| compound | case | method | remark | ¹⁷O quadrupolar coupling constant C_Q [MHz] |
|---|---|---|---|---|
| amorphous phase of InGaZnO₄ (3 K/ps quench) | O atom (bonded to 1 In and 3 Ga at 1.85 to 2.19 Å), defect-free, quenched sample 7 | HSE06 on r2SCAN geometries | such values missed their lab check; a learned potential made the glass | -2.97 |